Calculated properties

formula; symmetry; case; functional; remark; result
Lu6MoSb2; P-62m; r2SCAN structure; LAK + Boltzmann transport with a constant mean free path; "the same calculation in r2SCAN missed its lab check; without dispersion, so weakly bound layers or chains may lie too far apart; a component's sign depends on the scattering that is assumed; so anisotropic that a polycrystal's value can lie far from the mean"; "ordinary weak-field Hall coefficient at 295 K (negative if electron-like) (field along a) -66.2 ×10⁻¹⁰ m³/C; ordinary weak-field Hall coefficient at 295 K (negative if electron-like) (field along c) 33.3 ×10⁻¹⁰ m³/C; ordinary weak-field Hall coefficient at 295 K (negative if electron-like) (averaged over directions) -33.0 ×10⁻¹⁰ m³/C"
orthorhombic NbPtGe; #62; r2SCAN-relaxed structure, b < a < c; HSE06 + Boltzmann transport with a constant relaxation time; the same calculation in r2SCAN missed its lab check on Hall coefficients for a constant mean free path; "ordinary weak-field Hall coefficient at 295 K (negative if electron-like) (field along a) -4.80 ×10⁻¹⁰ m³/C; ordinary weak-field Hall coefficient at 295 K (negative if electron-like) (field along b) -7.78 ×10⁻¹⁰ m³/C; ordinary weak-field Hall coefficient at 295 K (negative if electron-like) (field along c) -1.77 ×10⁻¹⁰ m³/C; ordinary weak-field Hall coefficient at 295 K (negative if electron-like) (averaged over directions) -4.78 ×10⁻¹⁰ m³/C"